Calculated properties

Calculations on an interstitial Cu atom in 2H-WSe2 with r2SCAN+rVV10 with HSE06 band edges (remark: a lower state may be missing) yield a highest thermodynamically stable charge state of 1 e and a lowest value of q among the stable charge states of 0.00 e.
With HSE06, we obtain for Na at the Al position in ordered In0.75Al0.25As (P-43m) (an ordered alloy) (remark: a further charge may be stable) a highest thermodynamically stable charge state of 0.00 e and a lowest value of q among the stable charge states of -2 e.
With DD-RSH-CAM, we obtain for Ru at the Si position in 3C-SiC (F-43m) (remark: a charge may not be stable) a highest thermodynamically stable charge state of 2 e.
Calculations on F at the S position in zinc-blende CdS with r2SCAN with HSE06 band edges (remark: this method missed its lab check) yield a highest thermodynamically stable charge state of 1 e and a lowest value of q among the stable charge states of 0.00 e.
With HSE06, we obtain for Fe at the Al position in ordered Sc0.125Al0.875N (Cm) (an ordered alloy, on the 2a site with 4 N neighbours at a mean 1.91 Å) (remark: a charge may not be stable; this method missed its lab check) a highest thermodynamically stable charge state of 2 e and a lowest value of q among the stable charge states of -2 e.
Calculations on Ba at the Ga position in beta-Ga2O3 (on the 4i site with 4 O neighbours at a mean 1.85 Å) with r2SCAN with HSE06 band edges (remark: a further charge may be stable; this method missed its lab check) yield a highest thermodynamically stable charge state of 2 e and a lowest value of q among the stable charge states of -1 e.
With r2SCAN with HSE06 band edges, we obtain for interstitial Pt in β-Si3N4 (P63/m) (remark: a lower state may be missing; a further charge may be stable) a highest thermodynamically stable charge state of 2 e and a lowest value of q among the stable charge states of -2 e.
With r2SCAN+rVV10 with HSE06 band edges, we obtain for an interstitial Na atom in trigonal Te (P3121) (remark: a lower state may be missing; this method missed its lab check) a highest thermodynamically stable charge state of 1 e and a lowest value of q among the stable charge states of 0.00 e.
With DD-RSH-CAM, we obtain for As at the Se position in ordered ZnSe0.25S0.75 (P-43m) (an ordered alloy) (remark: a charge may not be stable; this method missed its lab check) a highest thermodynamically stable charge state of 3 e.
Calculations on an interstitial Si atom in ordered Hf0.5Zr0.5O2 (P21) (an ordered alloy) with HSE06 (remark: a lower state may be missing; a further charge may be stable; this method missed its lab check) yield a highest thermodynamically stable charge state of 4 e.
Calculations on B on Ge's site in cristobalite-like GeSe2 (I-42d) with HSE06 (remark: a further charge may be stable; not checked against measurements) yield a highest thermodynamically stable charge state of 1 e and a lowest value of q among the stable charge states of -1 e.
With HSE06, we obtain for an interstitial Zn atom in rhombohedral Sb2Te3 (remark: a further charge may be stable; a lower state may be missing; this method missed its lab check) a highest thermodynamically stable charge state of 2 e and a lowest value of q among the stable charge states of 0.00 e.
Calculations on interstitial B in B-Nb2O5 (C2/c) with r2SCAN with HSE06 band edges (remark: a lower state may be missing; a further charge may be stable) yield a highest thermodynamically stable charge state of 3 e and a lowest value of q among the stable charge states of 1 e.
With r2SCAN with HSE06 band edges, we obtain for an interstitial Li atom in alpha-quartz GeO2 (remark: a lower state may be missing; a further charge may be stable) a highest thermodynamically stable charge state of 1 e and a lowest value of q among the stable charge states of 0.00 e.
Calculations on F at the O position in Si2ON2 (Cmc21) with r2SCAN with HSE06 band edges (remark: the carriers may be the host's own; a further charge may be stable; this method missed its lab check) yield a highest thermodynamically stable charge state of 1 e and a lowest value of q among the stable charge states of -1 e.
Calculations on Si at the Ga position in ZnInGaO4 (R3m) with DD-RSH-CAM (remark: a further charge may be stable; this method missed its lab check) yield a highest thermodynamically stable charge state of 1 e and a lowest value of q among the stable charge states of 0.00 e.
With DD-RSH-CAM, we obtain for an interstitial Ru atom in InSb-I (remark: a lower state may be missing; the guest may have taken a host atom's site; this method missed its lab check) a highest thermodynamically stable charge state of 1 e and a lowest value of q among the stable charge states of 0.00 e.
Calculations on Au on Ge's site in alpha-GeTe (R3m) with r2SCAN+rVV10 with HSE06 band edges (remark: this method missed its lab check) yield a highest thermodynamically stable charge state of 0.00 e and a lowest value of q among the stable charge states of -1 e.
Calculations on Al at the Te position in α-TeO2 with r2SCAN with HSE06 band edges (remark: a further charge may be stable) yield a highest thermodynamically stable charge state of -1 e and a lowest value of q among the stable charge states of -3 e.
Calculations on an interstitial H atom in cubic GaSb with DD-RSH-CAM (remark: this method missed its lab check) yield a highest thermodynamically stable charge state of 1 e and a lowest value of q among the stable charge states of -1 e.
With HSE06, we obtain for a substitutional Sb dopant in diamond-cubic Ge (Fd-3m) (remark: this method missed its lab check) a highest thermodynamically stable charge state of 1 e and a lowest value of q among the stable charge states of 0.00 e.
Calculations on W at the Nb position in rhombohedral LiNbO3 (R3c) with DD-RSH-CAM yield a highest thermodynamically stable charge state of 1 e.
Calculations on Zn at the Hf position in 1T-HfS2 with DD-RSH-CAM (remark: a further charge may be stable) yield a highest thermodynamically stable charge state of 0.00 e and a lowest value of q among the stable charge states of -2 e.
Calculations on an interstitial Pd atom in B4 ZnO with HSE06 (remark: a lower state may be missing; a further charge may be stable; this method missed its lab check) yield a highest thermodynamically stable charge state of 2 e and a lowest value of q among the stable charge states of 0.00 e.